{"formula": "RbNaZnO2", "sg": "I4mm", "xc": "DFT-PBEsol", "formation energy [eV per atom]": -1.22}
{"formula": "YMnIrGe2", "sg": "No. 22", "xc": "PBEsol+DMFT", "largest lasting moment of a d shell in the paramagnet [μB]": 2.970, "largest instantaneous moment of a d shell [μB]": 3.247}